Computed values

- (100)-oriented monoclinic HfTiGeSi3 surface (C2, #5), 8.7 Å thick film: MACE-MPA-0 (machine-learned potential) surface energy 1.6 J/m²
- (001)-oriented pyrite-type palladium diselenide surface, 6.3 Å thick film: r2SCAN (remark: doubtful: it includes the strain energy of another functional's geometry) surface energy 0.3 J/m²
- Y2ScGaN4 (R3m), (11-20) surface, 8.2 Å film: PBE (remark: doubtful: it includes the strain energy of another functional's geometry) surface energy 1.9 J/m²
- (100)-oriented tetragonal Ni3IrGe2Si2 surface (I4mm, #107), 6.9 Å thick film: r2SCAN (remark: doubtful: it includes the strain energy of another functional's geometry) surface energy 1.1 J/m²
- (11-20)-oriented hexagonal tungsten(VI) oxide surface (P6/mmm, #191), 12.3 Å thick film: PBE (remark: doubtful: it includes the strain energy of another functional's geometry) surface energy 1.2 J/m²
- InCu3O2 (R-3m), (0001) surface, 13.1 Å film: PBE (remark: doubtful: it includes the strain energy of another functional's geometry) surface energy 0.0 J/m²
- Co2NiSi6 (Immm), (100) surface, 5.7 Å film: SevenNet-0 (machine-learned potential) surface energy 1.0 J/m²
- strontiofluorite (strontium fluoride), (111) surface, 10.0 Å thick film: PET-MAD-S 1.6 (machine-learned potential) surface energy 0.5 J/m² [measured: surface energy 0.356 J/m² (single crystal, (111) face, cleavage)]
- (11-20)-oriented trigonal GaAl2Sb3 surface (P3m1, #156), 6.6 Å thick film: PBEsol (remark: doubtful: it includes the strain energy of another functional's geometry) surface energy 0.6 J/m²
- tetragonal zinc(II) oxide (ZnO) (P42/mnm, #136), (100) surface, 8.3 Å thick film: MACE-MPA-0 (machine-learned potential) surface energy 0.6 J/m²
- rhombohedral sodium bismuth sulfide (NaBiS2) (R-3m, #166), (11-20) surface, 4.0 Å thick film: revPBE+D3(BJ) (remark: doubtful: it includes the strain energy of another functional's geometry) surface energy 0.6 J/m²
- (10-10)-oriented NiAs-type titanium(II) sulfide surface, 11.3 Å thick film: PET-OMAD-S (machine-learned potential) surface energy 1.1 J/m²